Crystal & System & Method & Remark & ECN of Nb & Maximum displacement d_max of Nb from its ideal site [Å] & Maximum displacement d_max of O from its ideal site [Å] \\
\hline
perovskite-structured KNbO3 & (111) film at +2% biaxial strain, space group Cm & r2SCAN+rVV10 & not checked against measurements & 5 & 0.22 & 0.02 \\